According to DD-RSH-CAM, an Ir atom occupying an Al lattice site (Ir_Al) in ordered Ga0.125Al0.875N (Cm, No. 8) (ordered compound, not a random alloy, Wyckoff site 4b, 4 × N at d_avg = 1.89 Å) has a distance from the Ir atom to its nearest neighbour, N (charge -1) of 2.13 Å, a displacement of the Ir atom from the lattice site (charge -1) of 0.09 Å, a distance from the Ir atom to its nearest neighbour, N (charge -2) of 2.00 Å, a displacement of the Ir atom from the lattice site (charge -2) of 0.41 Å, a distance from the Ir atom to its nearest neighbour, N (charge -3) of 2.08 Å and a displacement of the Ir atom from the lattice site (charge -3) of 0.57 Å.